First-principles data

According to vdW-DF2, a neutral C vacancy in Ti₂VCN₂ in I4mm, #107 (30-atom host supercell) has a density of states within about 0.4 eV of the Fermi energy of 0.550 states/eV per atom. At the MS1 level, Cl replacing Br in Sc₂S₂BrI in Pmm2, #25 (substituted fraction x = 1/4) shows a calculated largest gap near E_F of 2.199 eV and a calculated HOMO-LUMO gap of 2.199 eV. At the vdW-DF3-opt1 level, Ti replacing Zr (site 2 of 2) in Zr₂Nb₂WC₅ in Cm, #8 (substituted fraction x = 1/6) shows a density of states within about 0.4 eV of the Fermi energy of 0.325 states/eV per atom. At the BLYP level, a neutral P vacancy in Li2Ba2PSb in P-6m2 (24-atom cell) (remark: doubtful: the moment doesn't fit the electron count, so bands are partly filled on this k-mesh) shows a net spin magnetization integrated over the cell of 0.761 μ_B and a largest on-site spin moment of 0.096 μ_B. According to r2SCAN meta-GGA, a neutral Cu interstitial in Ba₄Bi₂O in P2₁/m, #11 (28-atom host supercell) has a largest displacement of a host atom of 0.475 Å. At the r2SCAN meta-GGA level, a neutral O vacancy (site 2 of 3) in AgGeAsO5 in C2/c (32-atom cell) shows a largest displacement of a host atom of 0.360 Å. According to GGA-PBEsol, a neutral Fe self-interstitial in La₂Fe₂GeSi in P4mm, #99 (24-atom cell, μ_i = μ_i(pure element)) has a defect formation enthalpy ΔH_f of 1.62 eV. According to r2SCAN meta-GGA, a sheet of PtOF2 has an E_vac − E_VBM of 9.31 eV.